We ran LC-ωPBE-D3(BJ)/SMD//B3LYP-D4 on the aq. reaction producing H2 + GeH(OH)(GeH3)2 from H2O + GeH2(GeH3)2 (purely implicit solvation in pure water, undissociated molecules at 1 M) (remark: checked against only a few measurements) and found that its reaction free energy at 25 °C is 10.6 kJ/mol.
When Si on P's site in zinc-blende BP in F-43m (charge -1, no free-carrier scattering) is calculated with r²SCAN + T-matrix and Boltzmann transport (remark: this method missed its lab check on dopants that give free carriers; the change in the bonds probably reaches beyond the atoms calculated), the n_defect for a 10% reduction in κL at 300 K is 1.9e+20 per cm³.
We ran ωB97M-V//r²SCAN+rVV10 on the reaction O-H* + Ru(EtCp)(NC4H4) → O-Ru(NC4H4)* + EtCpH (Ru(EtCp)(NC4H4) = (ethylcyclopentadienyl)(pyrrolyl)ruthenium) on SiOCH model surface of methylated a-SiO2 (2.8 Si-CH3/nm², 1.4 OH/nm²) (supercell area of 1.45 nm²) (remark: not checked against measurements; one patch of a glass that a learned potential made; the slab may have a lower form) and found that its reaction energy before product desorption, relative to the separated reactants is 0.57 eV, its reaction energy from the separated reactants to the separated products is 2.33 eV and its byproduct desorption energy, E_des is 1.76 eV.
We ran GGA-PBEsol on the CoSi2 (153) surface (fluorite structure, unreconstructed, vicinal to (111), terraces terminated by a complete Si-Co-Si trilayer, most stable edge termination in PBEsol at mid-range chemical potentials, lowest-coordinated atom 5-fold Si, Si excess of 1 per period relative to bulk plus terraces) (remark: not checked against measurements) and found that its electron work function is 4.90 eV.
When an O atom (bonded to 2 In and 1 Ga; 3.37 Å from the defect) at interstitial H (charge -1; as a hydroxyl; nearest metals Ga at 2.7 Å, In at 2.8 Å, In at 2.8 Å, Zn at 2.9 Å and In at 2.9 Å) in a-InGaZnO4 is calculated with r²SCAN (remark: not checked against measurements; a learned potential made the glass; it may ionize in a larger cell; metals trap two of the electrons, and in HSE06 such forms are almost never as stable as charge +1; without the cell's charged background, about 0.2 eV higher per unit of positive charge; with the core hole its sign may differ), the O 1s binding energy shift without final-state effects, relative to the O average in the defect-free film is 0.57 eV and the initial-state oxygen 1s core-electron binding energy minus that of the same atom without the defect is -0.01 eV.
We ran scalar-relativistic ωB97M-V on the Mo–Pd pair (neutral atoms, isolated) (lowest state found, referenced to the free atoms) (remark: not checked against measurements) and found that its interaction energy at a separation of 0.7 Å is 938.4 eV, its interaction energy at a separation of 0.8 Å is 547.0 eV, its interaction energy at a separation of 0.9 Å is 321.8 eV, its interaction energy at a separation of 1 Å is 194.0 eV, its interaction energy at a separation of 1.1 Å is 119.4 eV and its interaction energy at a separation of 1.2 Å is 73.91 eV.
When SiH2N(CH3)2* dissociation to N(CH3)2* + SiH2* on TaSi2(10-12)-Si is calculated with harmonic transition-state theory on rev-vdW-DF2 (remark: this method missed its lab check on barriers; the barrier may be too low, as DFT didn't follow the whole path), the log10 of the forward rate constant in s⁻¹ at 200 °C is 7.9, the log10 of the forward rate constant in s⁻¹ at 300 °C is 8.8, the log10 of the forward rate constant in s⁻¹ at 400 °C is 9.4 and the log10 of the reverse reaction rate per site in s⁻¹ at unit coverages and 300 °C is 7.6.
We ran PBE0-D3(BJ)/SMD//B3LYP-D4 on splitting of Si(OSiH3)(OH)2–CH3 (a cluster mimicking low-k organosilica) at the Si–C bond by HF2⁻ under aqueous conditions (explicit solvation by 3 further H2O, 1 mol dm⁻³ etchant, by an associative mechanism) (remark: this method missed its lab check) and found that its ΔG(separated reactants → reactant complex) at 25 °C is 11.3 kJ/mol, its Gibbs energy of activation for TS1 measured from the separated reactants (Si-F formation and H transfer, 25 °C) is 101.5 kJ/mol, its Gibbs free energy of the intermediate (adduct) relative to the separated reactants at 25 °C is 54.4 kJ/mol, its ΔG‡(TS2) with respect to the separated reactants for Si–C scission with H transfer at 25 °C is 158.3 kJ/mol and its G_rel of the product complex (25 °C, reference: infinitely separated reactants) is -80.5 kJ/mol.
When polar orthorhombic (Pca21) ZrO2 with Bi on 6.25% of the cation sites and compensating vacancies on 1.56% of the O sites (stress-free, one quasi-random Zr30Bi2O63 cell, uniform polarization reversal with oxygen crossing the cation planes, through Pbcm) is calculated with GGA-PBEsol (remark: the same calculation in r2SCAN+rVV10 missed its lab check; real films switch at far lower fields), the intrinsic coercive field from max. dE/dP along the path, forward switching is 15.3 MV/cm and the intrinsic coercive field from the maximum slope of the switching path, backward is 13.6 MV/cm.
When the gas-phase reaction GaH3 + H2S → GaH2(SH) + H2 is calculated with CCSD(T)//PBE0-D3(BJ) (remark: not checked against measurements), the ΔH_rxn at 298 K is -86.6 kJ/mol.
When an extra Rh atom in amorphous HfSiO4 (charge -1, mean over cells' lowest sites) is calculated with r²SCAN (remark: a learned potential made the glass), the QTAIM charge of Rh is -0.25 e and the net spin moment is 0 μB.
We ran transition-state theory on HSE06-D3(BJ)//r²SCAN+rVV10 on the reaction [C5HF6O2]* + Ru(tmm)(CO)3 → [C5HF6O2]Ru(tmm)(CO)2* + CO (Ru(tmm)(CO)3 = tricarbonyl(trimethylenemethane)ruthenium) at a full inhibitor layer of hexafluoroacetylacetone (enol) (bound by Hhfac + NH2* → C5HO2F6* + NH3; 1.7 per nm²) on a-Si3N4 slab terminated by NH2 (4.3 nm⁻²) and NH (4.3 nm⁻²) (1.16 nm² supercell, gas pressure 10 Pa) (remark: not checked against measurements; its edge-sharing tetrahedra may be unusually reactive; one patch of a glass that a learned potential made; the slab has a lower form; with estimated vibrations) and found that its log10 of the site-normalised net rate (s⁻¹) at 150 °C, parallel reactions not considered is -21.9, its log10 of the site-normalised net rate (s⁻¹) at 250 °C, parallel reactions not considered is -17.8 and its log10 of the site-normalised net rate (s⁻¹) at 350 °C, parallel reactions not considered is -14.9.
When AgAuCd2 in Fm-3m (r2SCAN structure) is calculated with r²SCAN + SOC + Boltzmann transport with a constant mean free path (remark: the same calculation in r2SCAN missed its lab check; the lattice has imaginary phonons at 295 K in one or more functionals), the ordinary Hall effect (OHE) coefficient at 295 K (weak field, negative for electrons) is 0.565 ×10⁻¹⁰ m³/C.
When the gas-phase dissociation V(O)H2⁻ → VH2⁻ + O is calculated with ωB97M-V//ωB97X-D3(BJ) (remark: not checked against measurements; unsure, as CCSD(T) disagrees), the dissociation energy at 0 K is 7.33 eV.
When the reaction Si-O + H2O → Si-OH + H-O of one molecule with one Si-O bond in Hf2Si2O5N2 (amorphous) (one bond selected for low TS and product energies, r = 1.62 Å, CN(attacked Si) = 3 O + 1 N, CN(leaving O) = 2 Si, angle at the leaving atom 132°) is calculated with r²SCAN+rVV10 (remark: a learned potential made the glass; other bonds change too; rough, as the saddle's unstable mode wasn't resolved; includes a lasting rearrangement of the glass), the ZPE of the transition state minus that of the free gas and the empty glass is 0.07 eV.
When the gas-phase dissociative ionization e⁻ + BHEt2 → BHEt + C2H5⁺ + 2 e⁻ is calculated with r²SCAN-D4//ωB97X-D3(BJ) (remark: not checked against measurements), the thermochemical threshold Eth(0 K) is 12.23 eV.